HSE06+D3 gives SeTe2 (P1) a volume of 32.5 Å³/atom.